DFT results

Cl2 adsorbed on bare AlN(10-10), coverage 1.08 per nm², reacted: split into Cl (on Al) and Cl (on N), 1 Cl-Cl bond opened by r2SCAN+rVV10 (remark: not checked against measurements; other products may be lower) → reactive adsorption energy relative to the gas-phase molecule (negative = exothermic) -3.77 eV
MoO2Cl2 on the fluorinated rutile GeO2(110) surface carrying 5.6 terminal and 5.6 bridging F atoms per nm², coverage 0.93 per nm², reacted: MoO2FCl2 (with F from the surface, on Ge) by RPBE-D3//r2SCAN+rVV10 (remark: not checked against measurements; depends on the slab's thickness; other products may be lower) → reactive adsorption energy relative to the gas-phase molecule (negative = exothermic) -0.24 eV
triethylgallium on clean tantalum (110), coverage 0.81 per nm², reacted: split into GaC2H5 (on Ta), C2H5 (on Ta), C2H4 (on Ta) and H (on Ta), 2 Ga-C and 1 C-H bonds opened by r2SCAN+rVV10 (remark: this method missed its lab check; other products may be lower) → reactive adsorption energy relative to the gas-phase molecule (negative = exothermic) -5.32 eV
Hf(NEtMe)4 adsorbed on Ge(100)-(2×1), with one OH and one H on each dimer, and every OH on the same side of the row, coverage 0.39 per nm², reacted: HfC12H33N4 (with H from the surface, on O) by r2SCAN+rVV10 (remark: not checked against measurements; other products may be lower) → reactive adsorption energy relative to the gas-phase molecule (negative = exothermic) -2.52 eV
HCOOH adsorbed on the clean m-HfO2(001) surface, coverage 0.95 per nm², reacted: split into CHO2 (on Hf) and H (on O), 1 O-H bond opened by ωB97M-V//r2SCAN+rVV10 (remark: the surface is metastable, as it has a lower form; other products may be lower) → reactive adsorption energy relative to the gas-phase molecule (negative = exothermic) -3.51 eV
Si2Cl6 on the bare In0.5Ga0.5As(110) surface, coverage 0.69 per nm², reacted: split into Si2Cl5 (on As) and Cl (on Ga), 1 Si-Cl bond opened by r2SCAN+rVV10 (remark: this method missed its lab check; the alloy is an ordered stand-in; other products may be lower) → reactive adsorption energy relative to the gas-phase molecule (negative = exothermic) -1.45 eV
SiH(NMe2)3 adsorbed on fluorinated rutile SnO2(110), with 4.7 terminal F and 4.7 bridging F per nm², coverage 0.78 per nm², reacted: its Si on 1 F, rearranged, and in the adsorbate 1 Si-H bond opened and 1 N-H bond formed by RPBE-D3//r2SCAN+rVV10 (remark: not checked against measurements; electrons probably enter the slab's conduction band, so it's sensitive to the cell and method; depends on the slab's thickness; other products may be lower) → reactive adsorption energy relative to the gas-phase molecule (negative = exothermic) -3.70 eV
F2 on clean Cu(100), coverage 0.99 per nm², reacted: split into 2 × F (on Cu), 1 F-F bond opened by vdW-DF2 (remark: the same calculation in r2SCAN+rVV10 missed its lab check) → reactive adsorption energy relative to the gas-phase molecule (negative = exothermic) -6.22 eV
O3 adsorbed on the clean m-ZrO2(001) surface, coverage 0.93 per nm², reacted: split into O2 (on Zr) and O (on O and Zr), 1 O-O bond opened by r2SCAN+rVV10 (remark: the surface is metastable, as it has a lower form; other products may be lower) → reactive adsorption energy relative to the gas-phase molecule (negative = exothermic) -2.19 eV
O3 on β-Si3N4(10-10) with surface coverages of 4.5 NH2/nm² and 4.5 NH/nm², coverage 0.76 per nm², reacted: split into NOH2 (with NH2 from the surface, unbound) and O2 (on Si), 1 O-O bond opened by HSE06-D3//r2SCAN+rVV10 (remark: not checked against measurements; other products may be lower) → reactive adsorption energy relative to the gas-phase molecule (negative = exothermic) -1.33 eV
CF2 adsorption on Si(100)-2×1 with a single Br on each atom of every dimer, coverage 0.85 per nm², reacted: its C on 2 Si, inserted into a surface bond, and in the surface 1 Si-Si bond opened by RPBE-D3//r2SCAN+rVV10 (remark: not checked against measurements; other products may be lower) → reactive adsorption energy relative to the gas-phase molecule (negative = exothermic) -1.02 eV
AsH3 adsorbed on bare Pd(111), coverage 0.95 per nm², reacted: split into As (on Pd) and 3 × H (on Pd), 3 As-H bonds opened by vdW-DF2 (remark: the same calculation in r2SCAN+rVV10 missed its lab check; other products may be lower) → reactive adsorption energy relative to the gas-phase molecule (negative = exothermic) -2.74 eV
B2H6 on hydroxylated wurtzite ZnO(0001) (5.6 bridging OH/nm²), coverage 0.92 per nm², reacted: 1 of its B on 1 O, 1 of its H on 1 Zn, rearranged, and in the adsorbate 1 B-H bond opened, and in the surface 4 Zn-O bonds opened by HSE06-D3//r2SCAN+rVV10 (remark: not checked against measurements; the slab has an unscreened polarization field; other products may be lower) → reactive adsorption energy relative to the gas-phase molecule (negative = exothermic) -1.75 eV
pyridine adsorbed on GaN(0001), with H on three in four of the top Ga atoms, coverage 0.95 per nm², reacted: C5H7N (with H2 from the surface, on Ga) by HSE06-D3//r2SCAN+rVV10 (remark: not checked against measurements; the slab has an unscreened polarization field; other products may be lower) → reactive adsorption energy relative to the gas-phase molecule (negative = exothermic) -2.02 eV
H3Si-N(CH3)2 adsorbed on the bare (100) surface of TiC, coverage 0.82 per nm², reacted: split into SiC2H8N (on C and Ti) and H (on C), 1 Si-H bond opened by r2SCAN+rVV10 (remark: this method missed its lab check; other products may be lower) → reactive adsorption energy relative to the gas-phase molecule (negative = exothermic) -2.74 eV
MeOH adsorbed on bare diamond(100), with symmetric dimers (2×1), coverage 0.99 per nm², reacted: split into CH3O (on C) and H (on C), 1 O-H bond opened by r2SCAN+rVV10 (remark: this method missed its lab check; other products may be lower) → reactive adsorption energy relative to the gas-phase molecule (negative = exothermic) -3.51 eV
RuO4/Si0.5Ge0.5(100)-p(2×2), bare surface, buckled dimers, coverage 0.82 per nm², reacted: split into RuO (on Ge and Si), 2 × O (on Ge and Si) and O (on Si), 3 Ru-O bonds opened by RPBE-D3//r2SCAN+rVV10 (remark: the same calculation in r2SCAN+rVV10 missed its lab check; one random arrangement of the alloy; other products may be lower) → reactive adsorption energy relative to the gas-phase molecule (negative = exothermic) -5.69 eV
acetic acid adsorbed on fluorinated bixbyite Y2O3(111), with 9.3 F per nm², coverage 0.52 per nm², reacted: split into C2H3O2 (on Y) and H (on O), 1 O-H bond opened by RPBE-D3//r2SCAN+rVV10 (remark: not checked against measurements; one of several forms of this termination; other products may be lower) → reactive adsorption energy relative to the gas-phase molecule (negative = exothermic) -1.05 eV
MoF6 adsorbed on fluorinated bixbyite In2O3(111), with 3.4 bridging F per nm², coverage 0.56 per nm², reacted: split into MoOF5 (with O from the surface, on In) and F (on In), 1 Mo-F bond opened by ωB97M-V//r2SCAN+rVV10 (remark: not checked against measurements; other products may be lower) → reactive adsorption energy relative to the gas-phase molecule (negative = exothermic) -2.89 eV
aniline adsorbed on chlorinated α-Al2O3(0001), with 5.1 terminal Cl and 5.1 bridging OH per nm², coverage 0.73 per nm², reacted: C6H8N (with H from the surface, unbound) by ωB97M-V//r2SCAN+rVV10 (remark: not checked against measurements; other products may be lower) → reactive adsorption energy relative to the gas-phase molecule (negative = exothermic) -1.72 eV
acetylacetone (enol) adsorbed on hydroxylated tetragonal SrTiO3(001), SrO-ended, with 3.3 OH that bridge two Sr and 3.3 lattice OH per nm², coverage 0.83 per nm², reacted: split into C5H7O2 (on Sr) and H (on O), 1 O-H bond opened by r2SCAN+rVV10 (remark: not checked against measurements; the real surface's reconstruction is left out; the surface is metastable, as it has a lower form; other products may be lower) → reactive adsorption energy relative to the gas-phase molecule (negative = exothermic) -1.99 eV
HBr on O-precovered Pt(111) (quarter monolayer, fcc hollows, 2×2 periodicity), coverage 0.94 per nm², reacted: split into Br (on Pt) and H (on O), 1 Br-H bond opened by rev-vdW-DF2 (remark: not checked against measurements; other products may be lower) → reactive adsorption energy relative to the gas-phase molecule (negative = exothermic) -1.16 eV
atomic N adsorbed on α-cristobalite SiO2(101) with 4.9 Si-H per nm², coverage 0.61 per nm², reacted: NH (with H from the surface, on Si) by rev-vdW-DF2//r2SCAN+rVV10 (remark: not checked against measurements; other products may be lower) → reactive adsorption energy relative to the gas-phase molecule (negative = exothermic) -3.79 eV